## Sn3PtSr3 (P-1), Na-on-Sr substitution (Na_Sr) (15-fold site), substitution level 1/12
PBEsol results
density of states within about 0.4 eV of the Fermi energy: 0.451 states/eV per atom

## Pb7MgSe8 (C2/m)
GFN1-xTB (tight binding) results
bulk elastic modulus: 86 GPa

## IrRuLa2P2O2 (P-4m2), neutral O vacancy (V_O) (site 2 of 2), 32-atom supercell, elemental reference states
r2SCAN results
E_form: 5.85 eV

## Cd2Sm, slab cut parallel to the (10-10) plane, thickness ~9 Å, In replacing the outermost Cd atoms
r2SCAN results
density of states within about 0.2 eV of the Fermi energy: 1.674 states/eV per atom
spin polarization ratio near the Fermi energy: 51.69 %
highest spin moment of any atom: 5.535 μB

## MnMg2Cl6, neutral Cl vacancy (V_Cl) (next to 1 Mg and 2 Mn) in a sheet, calculated in a cell of 27 atoms
r2SCAN+rVV10 results
remark: doubtful
E_vac − E_VBM: 4.97 eV

## Cr2Rh3Pt4 (C2/m), (001) surface, 22.9 Å film
r2SCAN results
remark: not the ground state; doubtful
E_vac − E_F: 4.66 eV

## AlAu5Pd6 (Immm)
optPBE-vdW results
density of states within about 0.4 eV of the Fermi energy: 0.405 states/eV per atom

## Sc5Y3N8 (C2/m), As-on-N substitution (As_N) (site 1 of 4), substitution level 1/16
HISS results
computed widest DOS gap near the Fermi level E_F: 1.128 eV
computed gap between the highest occupied and lowest unoccupied levels: 1.128 eV

## AlZn2Ba2(010) surface (C2/m), 7.4 Å slab
PBEsol results
remark: doubtful
density of states within about 0.2 eV of the Fermi energy: 0.760 states/eV per atom

## Rb2Mo3As3 (P-6m2), K substitutional on Rb (site 1 of 2), on 1 of 8 sublattice sites
r2SCAN+D3(BJ)-ATM results
density of states within about 0.4 eV of the Fermi energy: 0.495 states/eV per atom

## NiSrH6 (R-3m)
r2SCAN results
m_e*: 0.44 m₀

## Fe2Nb2Sc2SiGe3 (Cm)
MACE-MPA-0 (machine-learned potential) results
bulk elastic modulus: 132 GPa

## KTl2Br3 (Immm), (010) surface, 16.4 Å film
HSE06 results
E_vac − E_VBM: 5.99 eV

## Ni3PtCoFe3 (Fmmm), neutral Fe-on-Ni antisite defect (Fe_Ni) (site 3 of 3), calculated in a cell of 32 atoms
HSEsol results
density of states within about 0.4 eV of the Fermi energy: 0.292 states/eV per atom
spin polarization ratio near the Fermi energy: -38.14 %
total spin moment per cell: 57.55 μB
highest spin moment of any atom: 3.345 μB

## GaZnIr2 (Fm-3m), In-on-Ga substitution (In_Ga), substitution level 1/8
r2SCAN results
length of lattice vector a: 6.046 Å
mean distance between the dopant and its 8 nearest neighbours: 2.688 Å
per-atom volume change ΔV/V_0: 1.467 %

## MoW3Si2C6 (P3m1), neutral C vacancy (V_C) (site 6 of 6), 48-atom supercell, elemental reference states
r2SCAN+SOC results
remark: doubtful: it includes the strain energy of another functional's geometry
E_form: 0.28 eV